Calculated properties

1. an isolated pair of neutral P and La atoms, lowest electronic state found, head-on collision, by centre-of-mass energy: scalar-relativistic MP2 (remark: not checked against measurements; less sure, as one determinant describes the pair poorly) distance of closest approach (at 3 eV) 1.774 Å, distance of closest approach (at 10 eV) 1.623 Å
2. dinickel silicide [Pnma, No. 62], F trapped at a vacancy of Ni, the lowest of the inequivalent Ni sites, F next to 1 Si, including the vacancy's formation, F taken from HF with release of H2, removed Ni referred to the pure element: r2SCAN+rVV10 on rescaled r2SCAN geometries (remark: not checked against measurements) solution energy (without zero-point energy) 3.08 eV, solution energy (with zero-point energy from r2SCAN) 3.02 eV
3. the gas-phase reaction La(C5Me5)3 → La(C5Me5)2 + C5Me5: PBE0-D3(BJ) shortest La-C distance to the leaving ligand in the reactant 2.873 Å, longest La-C distance to the leaving ligand in the reactant 2.935 Å, total Wiberg-Mayer bond order to the leaving ligand 0.99, Bader charge on the leaving ligand in the reactant -0.62 e, electronic dissociation energy to unrelaxed fragments 404 kJ/mol
4. amorphous Si₃N₄, surface groups: 4.3 NH₂/nm² + 4.3 NH/nm², reaction N-H* + MoCl5 → N-MoCl4* + HCl at a full inhibitor layer of pinacolborane (bound by HBpin + H* → BC6H12O2* + H2; 1.7 per nm²), less one molecule per cell,, 1.16 nm² surface unit cell: HSE06-D3(BJ)//r2SCAN+rVV10 (remark: not checked against measurements; its edge-sharing tetrahedra may be unusually reactive; one patch of a glass that a learned potential made; the slab has a lower form) transition-state energy (relative to the separated reactants) -1.29 eV, activation barrier (from the adsorbed state) 0.38 eV, shift of the transition-state energy by the inhibitor (inhibited less uninhibited surface, each at its best site) -0.02 eV, reaction energy (from the separated reactants to the adsorbed products) -1.57 eV, reaction energy (from the separated reactants to the separated products) -1.15 eV